Computed values

a-In–Ga–Zn–O with cation ratio In:Ga:Zn = 5:1:6, In atom (bonded to 5 O; to 6 O without the defect; 2.18 Å from the defect) at an O vacancy (charge +2; the missing O was bonded to 2 In and 2 Zn; nearest metals Zn at 2.1 Å, In at 2.2 Å, In at 2.6 Å, Zn at 2.8 Å and Zn at 3.1 Å); r2SCAN (remark: not checked against measurements; a learned potential made the glass; without the cell's charged background, about 0.2 eV higher per unit of positive charge; with the core hole its sign may differ); initial-state In 1s binding-energy shift (relative to its element's mean in the defect-free film) 0.73 eV; initial-state In 1s binding-energy shift (relative to the same atom without the defect) 0.83 eV
amorphous indium zinc oxide with an atomic In:Zn ratio of 2:1, In atom (bonded to 5 O; 2.74 Å from the defect) at interstitial H (charge -1; as a hydroxyl; nearest metals Zn at 2.1 Å, Zn at 2.4 Å, In at 2.7 Å, In at 2.8 Å and In at 2.9 Å); r2SCAN (remark: not checked against measurements; a learned potential made the glass; it may ionize in a larger cell; metals trap two of the electrons, and in HSE06 such forms are almost never as stable as charge +1; without the cell's charged background, about 0.2 eV higher per unit of positive charge; with the core hole its sign may differ); initial-state In 1s binding-energy shift (relative to its element's mean in the defect-free film) -0.09 eV; initial-state In 1s binding-energy shift (relative to the same atom without the defect) 0.21 eV
amorphous indium gallium oxide with an atomic In:Ga ratio of 2:1, In atom (with a share of the trapped electrons; neighbours O at 2.09, 2.15, 2.21 and 2.22 Å; nearest metal Ga at 2.62 Å; 3.38 Å from the defect) at an O vacancy holding one H (charge -1; as H on metal; the missing O was bonded to 2 In and 1 Ga; nearest metals In at 1.9 Å, In at 2.0 Å, Ga at 2.8 Å, In at 3.4 Å and In at 3.4 Å); r2SCAN (remark: not checked against measurements; a learned potential made the glass; it may ionize in a larger cell; metals trap two of the electrons, and in HSE06 such forms are almost never as stable as charge +1; includes a lasting rearrangement of the glass; without the cell's charged background, about 0.2 eV higher per unit of positive charge; with the core hole its sign may differ); initial-state In 1s binding-energy shift (relative to its element's mean in the defect-free film) -0.28 eV; initial-state In 1s binding-energy shift (relative to the same atom without the defect) -0.29 eV
a-In–Ga–Zn–O with cation ratio In:Ga:Zn = 3:1:1, In atom (bonded to 5 O; to 6 O without the defect; 2.63 Å from the defect) at an O vacancy holding two H (charge +2; as one H on metal and a hydroxyl; the missing O was bonded to 4 In; nearest metals In at 2.1 Å, In at 2.5 Å, In at 2.6 Å, In at 3.1 Å and In at 3.7 Å); r2SCAN (remark: not checked against measurements; a learned potential made the glass; without the cell's charged background, about 0.2 eV higher per unit of positive charge; with the core hole its sign may differ); initial-state In 1s binding-energy shift (relative to its element's mean in the defect-free film) 0.39 eV; initial-state In 1s binding-energy shift (relative to the same atom without the defect) 0.45 eV
amorphous In2O3, In atom (bonded to 6 O; to 7 O without the defect; 2.39 Å from the defect) at an O vacancy holding one H (charge +1; as H on metal; the missing O was bonded to 4 In; nearest metals In at 2.0 Å, In at 2.4 Å, In at 2.5 Å, In at 2.6 Å and In at 3.4 Å); r2SCAN (remark: not checked against measurements; a learned potential made the glass; without the cell's charged background, about 0.2 eV higher per unit of positive charge; with the core hole its sign may differ); initial-state In 1s binding-energy shift (relative to its element's mean in the defect-free film) -0.06 eV; initial-state In 1s binding-energy shift (relative to the same atom without the defect) 0.20 eV
InGaZnO₄ quenched into the amorphous state at 3 K ps⁻¹, In atom (bonded to 5 O; 2.86 Å from the defect) at an O vacancy holding one H (charge -1; as H on metal; the missing O was bonded to 2 In and 2 Zn; nearest metals In at 1.7 Å, Zn at 1.9 Å, In at 2.1 Å, Zn at 2.4 Å and Ga at 3.4 Å); r2SCAN (remark: not checked against measurements; a learned potential made the glass; it may ionize in a larger cell; metals trap two of the electrons, and in HSE06 such forms are almost never as stable as charge +1; without the cell's charged background, about 0.2 eV higher per unit of positive charge; with the core hole its sign may differ); initial-state In 1s binding-energy shift (relative to its element's mean in the defect-free film) -0.32 eV; initial-state In 1s binding-energy shift (relative to the same atom without the defect) -0.10 eV
amorphous In-Ga-Zn oxide (In:Ga:Zn = 3:2:1), In atom (bonded to 5 O; 2.56 Å from the defect) at an O vacancy (charge 0; the missing O was bonded to 2 In, 1 Ga and 1 Zn; nearest metals Ga at 1.5 Å, In at 2.1 Å, In at 2.6 Å, Zn at 2.9 Å and Zn at 3.0 Å); r2SCAN (remark: not checked against measurements; a learned potential made the glass; with the core hole its sign may differ); initial-state In 1s binding-energy shift (relative to its element's mean in the defect-free film) 0.31 eV; initial-state In 1s binding-energy shift (relative to the same atom without the defect) 0.37 eV
amorphous indium zinc oxide with an atomic In:Zn ratio of 1:3, In atom (bonded to 5 O; 3.67 Å from the defect) at an O vacancy holding two H (charge 0; as two H on metals; the missing O was bonded to 3 In and 1 Zn; nearest metals In at 1.7 Å, Zn at 2.3 Å, In at 2.4 Å, In at 2.7 Å and In at 3.6 Å); r2SCAN (remark: not checked against measurements; a learned potential made the glass; with the core hole its sign may differ); initial-state In 1s binding-energy shift (relative to its element's mean in the defect-free film) -0.06 eV; initial-state In 1s binding-energy shift (relative to the same atom without the defect) 0.08 eV